DFT results

compound, case, method, remark, result
pristine Ni(111), "surface Ni atom (bonded to 9 Ni, and to Cl and Mo of the adsorbate; 0.1 Å above the adsorbate-free surface's top heavy atom; one of 2 alike) beside the adsorbed product of the step MoCl5 → MoCl4* + Cl*, surface coverage 1.20 nm⁻²", RPBE ΔSCF on r2SCAN+rVV10 geometries, "its lab check passed, but had no case like this; the product may have lower forms; about the mean of a spin-split line", binding energy offset of the nickel 2p3/2 photoemission peak from the substrate's own peak -0.13 eV
macedonite (PbTiO3), "Sc atom occupying a Ti lattice site, each chemical potential set to the energy per atom of the pure element", r2SCAN with HSE06 band edges, not checked against measurements, ΔH_f (E_F = E_VBM + E_g/2) -0.06 eV; thermodynamically stable charge state at E_F = E_VBM + E_g/2 -1 e